Calculated properties

α-cristobalite SiO2(101) slab bearing 4.9 single silanols (≡Si-OH) per square nanometer of surface, band of the Mo-O stretch of O bonded to Mo (one mode per cell) at the reacting site after the step O-H* + MoOCl4 → O-MoOCl3* + HCl, slab model with a cell area of 1.6 nm² | PBEsol (remark: not checked against measurements; the product may have lower forms) | IR intensity per cell from the dynamic dipole normal to the surface 10 km/mol